Calculations on orthorhombic SrCaTiO4 (Cmcm, no. 63) with PBEsol (remark: doubtful) yield a mean electron mass of 0.58 electron masses.

With optB88-vdW, we obtain for C10H2I2O2S2 (P21/c) a mean electron mass of 2.88 electron masses.

With r²SCAN, we obtain for orthorhombic LiCuZnHfS4 (P222, no. 16) (uniaxial [010] strain of -2%) a mean electron mass of 0.52 electron masses.

Calculations on orthorhombic MgScNO (Pbcm, no. 57) (under 6 GPa pressure) with HSE06 yield a mean electron mass of 0.62 electron masses.

With r²SCAN, we obtain for LiIn3As2S2 (P-4m2) a mean electron mass of 0.09 electron masses.

With r²SCAN, we obtain for SrSc2HfO6 (P4/mmm) a mean electron mass of 0.70 electron masses.

Calculations on orthorhombic BaLa2O4 (Cmcm, no. 63) (uniaxial [100] strain of +0.75%) with r²SCAN yield a mean electron mass of 0.75 electron masses.

With vdW-DF2, we obtain for Sn2SSe3 (P-1) (remark: doubtful) a mean electron mass of 0.34 electron masses.

Calculations on Fr2HfCl6 (P-3m1) with r²SCAN yield a mean electron mass of 2.24 electron masses.

Calculations on monoclinic Sc2BiSbS6 (Cm, no. 8) with HSE06+D3(BJ) yield a mean electron mass of 0.59 electron masses.

Calculations on orthorhombic HCl (Pnma, no. 62) (under 1.5 GPa pressure) with HSE06+D3 yield a mean electron mass of 0.45 electron masses.

Calculations on monoclinic In2Ga2GeO8 (C2/m, no. 12) ((001) plane strained biaxially by -1%) with PBEsol+D3 yield a mean electron mass of 0.23 electron masses.

With LDA+U, we obtain for C8H4Cr2O8P2 (Cmce) a mean electron mass of 3.77 electron masses.

Calculations on triclinic C4H4O2 (P-1, no. 2) (under 2 GPa pressure) with LDA (remark: doubtful) yield a mean electron mass of 2.73 electron masses.

Calculations on C10H10Cl2CdN6O2 (P-1) (+2.4% biaxial strain in the (001) plane) with rVV10 (remark: doubtful) yield a mean electron mass of 3.84 electron masses.

With LDA, we obtain for orthorhombic C2Cl2FNS (P212121, no. 19) ((001) plane strained biaxially by +1.2%) (remark: doubtful: the differences between the cells may be largely numerical noise or rounding) a mean electron mass of 3.14 electron masses.

With r²SCAN, we obtain for monoclinic Cu2ZnSiS4 (Pc, no. 7) (-4.5% biaxial strain parallel to (001), zero out-of-plane strain) (remark: doubtful) a mean electron mass of 0.42 electron masses.

Calculations on cubic Al2Si2O7 (Fd-3m, no. 227) with LDA yield a mean electron mass of 0.38 electron masses.

Calculations on monoclinic Ba4SbBr5 (C2/m, no. 12) with GLLB-SC yield a mean electron mass of 0.76 electron masses.

With r²SCAN-L, we obtain for trigonal Sr3Ga3Ge2TaO14 (P321, no. 150) a mean electron mass of 0.45 electron masses.

With PBEsol, we obtain for rhombohedral MgLa2ZrO6 (R-3, no. 148) a mean electron mass of 1.96 electron masses.

Calculations on C12H12N2S2 (P-1) (at 3 GPa) with HSE06+D3 yield a mean electron mass of 0.97 electron masses.

With r²SCAN+rVV10+SOC, we obtain for rhombohedral LiSc2BiO6 (R3, no. 146) ((0001) plane strained biaxially by -1.5%) a mean electron mass of 0.77 electron masses.

With rev-vdW-DF2, we obtain for rhombohedral AsAt3 (R-3, no. 148) (remark: doubtful) a mean electron mass of 0.28 electron masses.